silver tetrafluoroaurate (I4/mcm) was studied in PBE0, of the electrons alone, at long wavelengths, where its double refraction equals 0.096 and its RI equals 1.658.
Within r2SCAN, of the electrons alone, at long wavelengths, Cu2CdSiSe3S (Cm) is found to have a double refraction of 0.066 and a RI of 2.826.
Ba3MgNb2O9 (P-3m1) was studied in r2SCAN, of the electrons alone, at long wavelengths, where its double refraction equals 0.033 and its RI equals 2.119.
Within HSEsol, of the electrons alone, at long wavelengths, Cu3TaTe2S2 (Cmm2) is found to have a double refraction of 0.184 and a RI of 2.568.
TiV2O4 (Fd-3m) was studied in HSE06, on the structure from r2SCAN+U, of the electrons alone, at long wavelengths, where its double refraction equals 0.000 and its RI equals 2.441.
BaY2Si3O10 (P21/m) was studied in PBE0, of the electrons alone, at long wavelengths, where its double refraction equals 0.023 and its RI equals 1.713.
AlTaO4 (Pbcn) was studied in HSE06, of the electrons alone, at long wavelengths, where its double refraction equals 0.091 and its RI equals 2.060.
Ba3NiO4 (Pbam) was studied in r2SCAN, of the electrons alone, at long wavelengths, where its double refraction equals 0.304 and its RI equals 2.472.
Within r2SCAN, of the electrons alone, at long wavelengths, Ba2InSbSe5 (Cmc21) is found to have a double refraction of 0.365 and a RI of 2.764.
SrAu2O4 (I41/a) was studied in r2SCAN0, of the electrons alone, at long wavelengths, where its double refraction equals 0.292 and its RI equals 2.246.
Within r2SCANh, of the electrons alone, at long wavelengths, La2O2(SO4) (C2/c) is found to have a double refraction of 0.069 and a RI of 1.857.
Within r2SCAN, of the electrons alone, at long wavelengths, Cu2GeTeS2 (Imm2) is found to have a double refraction of 0.036 and a RI of 3.452.